Compound & Space group & System & experiment & Method & Result \\
\hline
Ge2SSe & - & 2D sheet, +2% uniaxial strain in its plane, at right angles to a shortest lattice vector & - & HSE06@PBE & calculated energy gap 1.4 eV \\
lead hafnium titanium oxide (Pb2HfTiO6) & P4/mmm, No. 123 & - & - & PBE & heat of formation -2.4 eV per atom \\
La2Si2O7 (lanthanum disilicate) & P21/m, No. 11 & - & - & r2SCAN & static k value 11 \\
tungsten titanium molybdenum selenide (W2TiMoSe8) & Pmm2, No. 25 & -1% biaxial strain in the (010) plane & - & r2SCAN+D3(BJ) & volume per atom 20 Å³/atom \\
Si2GeO6 & C2, No. 5 & -1% biaxial strain in the (001) plane & - & rigid-ion Morse (force field) & volume per atom 13 Å³/atom \\
galena (lead sulfide) & - & - & Poisson's ratio = 0.28 (rock salt, ultrasonic sound velocity), longitudinal speed of sound = 3.77 km/s (galena, mean value for mineral), transverse speed of sound = 1910 m/s, or 1.91 km/s (NaCl type), Debye temperature = 227 K (cubic, single crystal) & PBE & Poisson's ratio (Hill) 0.260; polycrystalline P-wave velocity 3.571 km/s; transverse acoustic velocity vT in polycrystalline form 2.034 km/s; Debye temperature ΘD from the average sound velocity 224.0 K \\
lithium nickel fluoride (Li2Ni3F8) & R-3m, No. 166 & - & - & LDA (VWN) & magnetic moment per atom 0.5 μB/atom \\
In2Al2PSb3 & R3m, No. 160 & - & - & r2SCAN & volume per atom 30 Å³/atom \\